Calculated properties

formula	system	theory	nearest Mo neighbor distance of the Cu solute [Å]	atoms-in-molecules (AIM) charge of the Cu solute atom [e]	Voronoi cell volume of the Cu solute [Å^3]
Cu-doped Σ3 (112)[1$\bar{1}$0] symmetric tilt grain boundary in bcc Mo	most stable site, one solute atom per 0.73 nm²	r2SCAN	2.67	-0.41	15.6